DFT results

Compound & Space group & System & Theory & Remark & Surface energy [J m-2] \\
\hline
intermetallic Ta₂Ni₅ (1 1 2) & #72 & spin polarisation off & r2SCAN & - & 2.51 \\
Sr₂InRuO₆ (strontium indium ruthenium oxide) & #12 & (1 1 1̄) surface plane & r2SCAN & - & 1.24 \\
orthorhombic CaVO₃ (1 0 0) & #62 & - & PBEsol & - & 1.19 \\
intermetallic Fe₃Ni₁₃ (202̄1) & #187 & - & r2SCAN & - & 2.43 \\
HfZr₂O (hafnium zirconium oxide) & #52 & (1 1 2) surface plane & r2SCAN+rVV10 & - & 2.23 \\
Dy₄RuTe (dysprosium ruthenium telluride) & #62 & (0 0 1) surface plane & r2SCAN & - & 0.81 \\
Cs₂TaNiTe₄ (cesium tantalum nickel telluride) & #15 & (1 0 0) surface plane & r2SCAN+rVV10 & perhaps lowered by a distortion & 0.18 \\
thortveitite-type Ca2As2O7 & C2/m & (001) surface & r2SCAN & - & 0.76 \\
rubidium cadmium tribromide (0 1 1) & #62 & - & r2SCAN & - & 0.17 \\
ordered Mg₀.₅Zn₀.₅O (1 0 0) & #33 & - & r2SCAN & - & 1.30 \\
intermetallic Li₄Ag₄In (1 1 0) & #139 & - & r2SCAN & - & 0.81 \\
Ir₂Si (iridium silicide) & #62 & (0 1 2) surface plane & PBEsol & - & 2.42 \\
marcasite ruthenium diphosphide (1 0 1) & - & - & r2SCAN & - & 1.63 \\
TiAl3-type Pd₃Tl (2 1 3) & #139 & - & r2SCAN & - & 1.30 \\
intermetallic Ta₅W₄ (1 1 0) & #139 & - & r2SCAN & - & 2.92 \\
Zr2TaB6 & P6/mmm & (0001) surface & r2SCAN & - & 3.31 \\
Sc2BiTe & Pbcm & (011) surface & r2SCAN+rVV10 & - & 0.96 \\
Ca₂InPN₄ (2 1 0) & #31 & - & LDA & - & 1.08 \\
ScVB₄ (scandium vanadium boride) & #191 & (112̄4) surface plane & PBEsol & - & 3.20 \\
Mg₁₆S₁₅I (1 1 0) & #217 & - & r2SCAN & - & 0.59 \\
intermetallic Ca₂Pd₃Cu (022̄1) & #166 & - & r2SCAN+rVV10 & - & 1.41 \\
intermetallic CaZr₂Ir₂ (1 1 0) & #139 & - & r2SCAN & - & 1.24 \\
intermetallic La₆CoPb₂ (0 0 1) & #38 & - & r2SCAN & - & 0.80 \\
intermetallic Zr₂CuGa₃ (3 1 1̄) & #8 & - & r2SCAN+rVV10 & - & 2.03 \\
BiHgO₃ (bismuth mercury oxide) & #167 & (112̄6) surface plane & r2SCAN & - & 0.42 \\
Mg2Au & Pnma & (102) surface & r2SCAN & - & 0.93 \\
Nb5Ge3 & I4/mcm & (102) surface & r2SCAN+rVV10 & - & 2.55 \\
CuAl₃P₂Se₂ (0 0 1) & #115 & - & r2SCAN & may be polar & 1.22 \\
Ti₄VGe₃ (titanium vanadium germanide) & #162 & (0001) surface plane & r2SCAN & - & 1.81 \\
SrIn2As2 & P63/mmc & (0001) surface & r2SCAN+rVV10 & - & 1.00 \\
Zr₃RuO (zirconium ruthenium oxide) & #63 & (1 3 0) surface plane & LDA & - & 1.95 \\
Sc₂BiSe (scandium bismuth selenide) & #194 & (112̄8) surface plane & r2SCAN & - & 0.81 \\